Calculations on Ba₂CePaN₄ (barium cerium protactinium nitride) (space group P2/m, no. 10) with r²SCAN yield an abs(m_spin) on Ce (SOC) of 0.18 μB and a total spin mag. moment incl. SO coupling of 0.33 μB per formula unit.

With r²SCAN+U+rVV10, we obtain for PbVOBr₄ (space group C2, no. 5) an abs(m_spin) on V (SOC) of 0.74 μB.

Calculations on ZrVTe₄ (zirconium vanadium telluride) (space group P2/m, no. 10) with r²SCAN+rVV10 yield an abs(m_spin) on V (SOC) of 1.80 μB and a total spin mag. moment incl. SO coupling of 1.55 μB per formula unit.

With r²SCAN, we obtain for Fe₂Pd₈Sb (iron palladium antimonide) (space group C2/m, no. 12) an abs(m_spin) on Fe (SOC) of 3.50 μB and a total spin mag. moment incl. SO coupling of 8.32 μB per formula unit.

Calculations on Ba3CoSn2O9 (space group P-3m1) with r²SCAN+U yield an abs(m_spin) on Co (SOC) of 3.20 μB.

With r²SCAN, we obtain for TlMnRhSe₃ (thallium manganese rhodium selenide) (space group Cmcm, no. 63) an abs(m_spin) on Mn (SOC) of 3.88 μB.

Calculations on PuHfF7 (space group P21) with r²SCAN yield an abs(m_spin) on Pu (SOC) of 4.23 μB and a total spin mag. moment incl. SO coupling of 4.86 μB per formula unit.

Calculations on LiCe₂I₆ (lithium cerium iodide) (space group P1̄, no. 2) with r²SCAN+rVV10 yield an abs(m_spin) on Ce (SOC) of 1.29 μB and a total spin mag. moment incl. SO coupling of 2.98 μB per formula unit.

With r²SCAN, we obtain for CoPt intermetallic (space group Cmcm, no. 63) an abs(m_spin) on Co (SOC) of 2.20 μB, an abs(m_spin) on Pt (SOC) of 0.41 μB and a total spin mag. moment incl. SO coupling of 2.48 μB per formula unit.

Calculations on NpCl₄ (neptunium(IV) chloride) (space group C2/m, no. 12) with r²SCAN+rVV10 yield an abs(m_spin) on Np (SOC) of 2.67 μB and a total spin mag. moment incl. SO coupling of 2.87 μB per formula unit.

Calculations on FePdPt (space group C2/c) with r²SCAN yield an abs(m_spin) on Fe (SOC) of 3.39 μB, an abs(m_spin) on Pd (SOC) of 0.27 μB, an abs(m_spin) on Pt (SOC) of 0.33 μB and a total spin mag. moment incl. SO coupling of 3.83 μB per formula unit.

With r²SCAN, we obtain for Cs₂AgPu₃O₁₂ (cesium silver plutonium oxide) (space group R3̄m, no. 166) an abs(m_spin) on Pu (SOC) of 0.97 μB and a total spin mag. moment incl. SO coupling of 0.97 μB per formula unit.

With r²SCAN, we obtain for Fe₂IrPd₂Pt₂ intermetallic (space group C2/m, no. 12) an abs(m_spin) on Fe (SOC) of 3.41 μB, an abs(m_spin) on Ir (SOC) of 0.67 μB, an abs(m_spin) on Pd (SOC) of 0.27 μB, an abs(m_spin) on Pt (SOC) of 0.33 μB and a total spin mag. moment incl. SO coupling of 8.44 μB per formula unit.

With r²SCAN, we obtain for Li₃NpN₃ (lithium neptunium nitride) (space group Pm3̄m, no. 221) an abs(m_spin) on Np (SOC) of 1.13 μB.

With r²SCAN, we obtain for YbTiSbO₆ (space group P312, no. 149) an abs(m_spin) on Yb (SOC) of 0.86 μB and a total spin mag. moment incl. SO coupling of 0.91 μB per formula unit.

With r²SCAN+rVV10, we obtain for C₆H₁₈FeHgN₄Sb₂Se₅ (space group P1̄, no. 2) an abs(m_spin) on Fe (SOC) of 3.30 μB.